{"compound": "orthorhombic Mn2FeSn", "space_group": "Imm2", "method": "DFT (r2SCAN)", "cell volume per atom [A^3/atom]": 15.3}
{"compound": "monoclinic Pt7Ag4", "space_group": "C2/m", "method": "DFT (r2SCAN)", "cell volume per atom [A^3/atom]": 15.9}